Simulation summary

V_As–O complex near the Al2O3/cation-terminated In0.5Ga0.5As(001) interface, 2.0 Å from interface 1 into the In0.5Ga0.5As, whose upper (001) face is cation-terminated and abuts Al2O3 by TASK (remark: one site in one model; a metastable level in HSE06; includes a wider rearrangement of the stack; the same calculation in HSE06 missed its lab check) → E(0/-1) − EV, with EV of In0.5Ga0.5As 0.62 eV